| Crystal | Space group | Theory | Real part of the relative permittivity at 633 nm | ε″(633 nm) |
|---|---|---|---|---|
| Be2CoFeIr2Si2 | P-4m2, #115 | r²SCAN | 4.5 | 16 |
| NbIr3 | Pm-3m | r²SCAN | 23 | 44 |